crystal, space group, case, functional, result
GeTeZr₂, R3m, -, DFT-r2SCAN, elongation of the equilibrium crystal habit 1; flatness of the equilibrium crystal shape 1.15; surface area fraction of the dominant form on the equilibrium crystal shape 67.8 %; weighted surface energy γ̄ (Wulff shape) 1.01 J/m^2; E_f of a 5 nm nanoparticle -0.770 eV atom⁻¹; sphericity of the equilibrium crystal shape 0.87
Y2MnSi2, C2/m, -, DFT-r2SCAN, formation energy per atom -0.78 eV atom⁻¹
Ag₆AlZn, P6̄m2, -, DFT-r2SCAN, G-modulus 25 GPa; elastic modulus (E) 69 GPa
HgTe₃Zn₂(2 2 1̄) slab, Cc, -, r2SCAN+rVV10, surface energy σ 0.46 J/m^2
Be₂PbZr₂, P4/mbm, -, DFT-r2SCAN, mass density 7.94 g/cm^3; decomposition energy (negative if stable) 102 meV atom⁻¹; cohesion energy 4.61 eV atom⁻¹; electronic density of states at the Fermi level N(E_F) 0.51 per eV per atom
Bi₃In₅Se₁₂, Ia3̄d, -, HSEsol, formation energy per atom -0.46 eV atom⁻¹
LaO₄Sr, Amm2, -, r2SCAN+rVV10, formation energy per atom -2.51 eV atom⁻¹
Al₄FeTh, Pmma, -, DFT-r2SCAN, mass density 6.18 g/cm^3; decomposition energy (negative if stable) 25 meV atom⁻¹; cohesion energy 4.53 eV atom⁻¹; electronic density of states at the Fermi level N(E_F) 0.22 per eV per atom
Be₇CaMg₈Te₁₆, I4̄, -, HSEsol, mean atomic volume 28.1 A^3/atom
S₂SeZn₃, Cc, "bands: hse06, direction: fastest, kelvin: 300, field: 100, length: 50", ensemble Monte Carlo (on r2SCAN's valleys corrected by HSE06), peak electron drift velocity 1.85 10⁷ cm/s; field required for 90% of maximum electron velocity 41 kV/cm; electric field at peak electron drift velocity 53 kV/cm; drop in electron drift velocity from its peak to its value at twice the peak field 36 %; electron drift velocity at 100 kV/cm 1.24 10⁷ cm/s; ensemble-averaged electron energy at a field strength of 100 kV/cm 0.909 eV
As₆BaPt₄, C2/c, -, DFT-r2SCAN, mass density 10.25 g/cm^3; decomposition energy (negative if stable) -49 meV atom⁻¹; cohesion energy 4.58 eV atom⁻¹
C14 Be₂Fe(101̄3) slab, P6₃/mmc, -, DFT-r2SCAN, surface energy σ 2.94 J/m^2